DFT results

| Crystal | Case | Functional | Remark | Initial-state O 1s binding energy shift (averaged over O atoms within 4 Å of the defect, relative to the same atoms in the defect-free structure, mean of 32 sites) [eV] | ΔBE(O 1s) (initial state, with defect minus without for the same atoms, mean over O at r ≤ 4 Å from the defect, min over 32 sites) [eV] | Maximum over 32 defect sites of the mean initial-state O 1s core-level binding-energy shift of O atoms within 4 Å of the defect, relative to the same atoms without the defect [eV] |
|---|---|---|---|---|---|---|
| low-density a-InGaZnO₄ (ρ = 4.75 g/cm³) | interstitial H (charge -1) | r²SCAN | not checked against measurements; a learned potential made the glass; without the cell's charged background, about 0.2 eV higher per unit of positive charge; with the core hole its sign may differ; some sites aren't minima in HSE06; some sites include a lasting rearrangement of the glass; most sites probably have a lower form | -0.19 | -0.49 | 0.15 |